Calculated properties

β-Al0.5Ga1.5O3/β-Al1.25Ga0.75O3 on β-Al0.25Ga1.75O3(−201)
functional: a dielectric-dependent hybrid+SOC
conduction-band edge of β-Al1.25Ga0.75O3 above that of β-Al0.5Ga1.5O3: 0.705 eV
theoretical bandgap of β-Al0.5Ga1.5O3: 5.489 eV
theoretical bandgap of β-Al1.25Ga0.75O3: 6.442 eV

I41/amd Mo2N(101) on I-42m Zr3GeO8(101)
functional: r2SCAN+rVV10 with HSE06 band edges
remark: this method failed a lab check: a barrier's change between two metals on one substrate
Schottky barrier to the conduction band: 1.91 eV
Schottky barrier to the valence band: 3.80 eV

TiN(001) on LaAlO3(10−14) (rhombohedral perovskite structure)
functional: r2SCAN+rVV10
metal–substrate distance: 2.00 Å

amorphous Al0.8Hf0.2O1.16N0.29 on top of GaN
functional: r2SCAN with hybrid band edges
remark: a learned potential made the glass; this method failed a lab check: barrier for electrons
CBO (Al0.8Hf0.2O1.16N0.29 minus GaN): 2.015 eV

BeO(10-10) (P63mc)/Ag2O3(110) (Fdd2)
functional: r2SCAN+rVV10 with HSE06 band edges
valence-band edge of BeO above that of Ag2O3: -1.02 eV
conduction-band edge of BeO above that of Ag2O3: 6.88 eV

amorphous Hf0.6Nb0.4O1.6N0.4 on top of GaN
functional: r2SCAN with hybrid band edges
remark: a learned potential made the glass; this method failed a lab check: barrier for electrons
CBO (Hf0.6Nb0.4O1.6N0.4 minus GaN): 0.688 eV

ML HfSe2 contacted by IrO2(110)
functional: r2SCAN+rVV10
unrelaxed work of adhesion: 0.407 J/m^2
interlayer spacing at the contact: 2.248 Å
contact work function: 6.018 eV
vacuum level shift on adding the 2D layer: -0.412 eV

film of C(100) (Fd-3m) on Pd(100) (Fm-3m)
functional: r2SCAN+rVV10
remark: this method missed its lab check
normal component of the film's electronic dielectric tensor: 5.82

film of Ga3In on amorphous ZrO2
functional: DFT (r2SCAN)
remark: a learned potential made the glass
workfunction of the detached gate metal: 4.161 eV
unrelaxed W_sep: 0.729 J/m^2

Fm-3m NdSb(100) on Pm-3m BaZrO3(100)
functional: r2SCAN+rVV10
remark: this method failed a lab check: work of separation
ideal work of separation (W_sep): 0.83 J/m^2

K2PtS2(011) (Immm)/PbS(100) (Fm-3m)
functional: r2SCAN+rVV10 with HSE06 band edges
valence-band edge of K2PtS2 above that of PbS: -0.28 eV

Zn(0001) on orthorhombic perovskite-structured YAlO3(100)
functional: r2SCAN+rVV10
remark: this method failed a lab check: a work of adhesion's change between two substrates
separation work: 0.78 J/m^2
work of adhesion Wad (at most 2γ_metal): 0.78 J/m^2
equilibrium wetting angle θeq: 70 deg

6H-SiC(0001)/Hf3Rh5 interface
functional: DFT (r2SCAN)
γ_int: 1.56 J/m^2

film of CrMn on amorphous Al2O3
functional: DFT (r2SCAN)
remark: a learned potential made the glass; this method failed a lab check: effective work function on HfO₂
effective metal work function: 4.012 eV

film of Sn(110) (I41/amd) on LaYO3(001) (Pnma)
functional: r2SCAN+rVV10
shortest distance across the interface: 2.12 Å

film of HfN(100) (Fm-3m) on NbB(010) (Cmcm)
functional: r2SCAN+rVV10
ideal work of separation (W_sep): 5.74 J/m^2
shortest distance across the interface: 2.21 Å
work function difference (HfN minus NbB): -1.87 eV

Fd-3m CoAl2O4(110) on P-4m2 InGaP2(112) [zincblende (110)]
functional: r2SCAN+rVV10 with HSE06 band edges
valence-band edge of CoAl2O4 above that of InGaP2: -1.71 eV
conduction-band edge of CoAl2O4 above that of InGaP2: 1.60 eV

Zr(0001) on Hf-terminated orthorhombic perovskite-structured SrHfO3(101)
functional: r2SCAN+rVV10
remark: this method failed a lab check: a work of adhesion's change between two substrates
separation work: 2.03 J/m^2
work of adhesion Wad (at most 2γ_metal): 2.03 J/m^2
equilibrium wetting angle θeq: 88 deg

Ni(111) (Fm-3m)/HfS2(0001) (P-3m1) interface
functional: r2SCAN+rVV10 with HSE06 band edges
remark: this method failed a lab check: a barrier's change between two metals on one substrate
Schottky barrier to the conduction band: 0.26 eV
Schottky barrier to the valence band: 1.59 eV

MgSiAs2(110) (I-42d)/ZnSnP2(110) (I-42d)
functional: r2SCAN+rVV10 with HSE06 band edges
remark: this method missed its lab check
valence-band edge of MgSiAs2 above that of ZnSnP2: -0.23 eV
conduction-band edge of MgSiAs2 above that of ZnSnP2: -0.19 eV

Pm-3m NbIr3(111) on P42/mnm MgF2(101)
functional: r2SCAN+rVV10 with HSE06 band edges
remark: this method failed a lab check: a barrier's change between two metals on one substrate
Schottky barrier to the conduction band: 3.77 eV
Schottky barrier to the valence band: 5.86 eV

film of SrSn2As2(0001) (R-3m) on CuPN2(110) (I-42d)
functional: r2SCAN+rVV10
remark: this method failed a lab check: work of separation
ideal work of separation (W_sep): 0.93 J/m^2

Si(111)/Rh2Si interface, with interfacial B
functional: r2SCAN with HSE06 band edges
remark: this method failed its lab check
Schottky barrier to the conduction band: 0.77 eV
Schottky barrier to the valence band: 0.35 eV

ZnSe(100) (F-43m)/CuBr(100) (F-43m), coincidence cell 2
functional: hybrid DFT (HSE06)
remark: not checked against measurements
valence-band edge of ZnSe above that of CuBr: -0.90 eV
conduction-band edge of ZnSe above that of CuBr: -0.73 eV